First-principles data

Q: What does r²SCAN+rVV10 give for Ba4Sb2SiSe11 in Cmc21 (remark: has imaginary modes; without LO-TO splitting)?
A: The highest zone-center phonon is 443 cm⁻¹.

Task: estimate the DFT (r2SCAN) result for Ca3Pd7Zn2 in R-3m.
Answer: resistivity rise at 300 K 0.35 % per K, resistivity at 77 K 3.2 μΩ cm, resistivity of 8nm wire along best of three axes at 300 K 39 μΩ cm, current weighted mean free path at 300 K 13 nm, Drude lifetime at 300 K 24 fs and electronic thermal conductivity by Wiedemann Franz at 300 K 42 W/(m K)

Task: estimate the DFT (r2SCAN) result for Li2CeN2 in P-3m1.
Answer: electronic permittivity 7.80, ionic permittivity 20.3, refractive index 2.79, birefringence 0.536, reflectance below the gap 0.224 and electronic polarisability 9.97 Å³ per formula unit

Q: What does DFT (r2SCAN) give for Pd5GaP in P4/mmm (remark: has imaginary modes)?
A: The most imaginary phonon frequency is -20 cm-1 and the highest phonon frequency is 343 cm-1.